Calculated properties

HSE06-D3(BJ)//r²SCAN+rVV10 with a CCSD(T) cluster correction gives the etch step (*Si)SiH3 + HF(g) + H2O(g) → *SiH + H2O(g) + SiH3F(g) (HF breaking the last Si-Si back bond, with H2O as the proton's relay) on H-terminated Si(111) (one H per surface Si atom) (1.15 nm² cell) (remark: not checked against measurements) a co-adsorption energy of both molecules before reaction (negative if bound) of -0.59 eV, a reaction energy (from the separated reactants to the separated products) of -0.93 eV, a reaction energy (from the separated reactants to the adsorbed products, before desorption) of -1.34 eV and a desorption energy of both gaseous products of 0.41 eV.
HSE06-D3(BJ)//r²SCAN+rVV10 gives the etch step (*NH)2(*O)SiF + HF(g) + HF(g) → (*NH)(*O)SiF2···*NH2 + HF(g) (HF adding across the Si-N back bond, with a second HF as the proton's relay; NH in place of two of the site's O neighbours) on OH-terminated α-cristobalite SiO2(101) (4.9 single silanols/nm²) (1.63 nm² cell) (remark: not checked against measurements) a co-adsorption energy of both molecules before reaction (negative if bound) of -0.98 eV, a reaction energy (from the separated reactants to the separated products) of -0.28 eV, a reaction energy (from the separated reactants to the separated products, at the best site found) of -0.43 eV and a reaction energy (from the separated reactants to the adsorbed products, before desorption) of -0.89 eV.